{"compound": "beryllium monosulfide", "space_group": "F-43m", "system": "keeping the BeSe lattice", "method": "revTPSS", "theoretical VBM–CBM gap [eV]": 3.53, "measured": "unstrained BeS (F-43m): band gap = 5.5 eV"}
{"compound": "calcium carbodiimide", "space_group": "R-3m", "system": "under an applied pressure of 10 GPa", "method": "HSE06@PBE", "theoretical VBM–CBM gap [eV]": 5.12}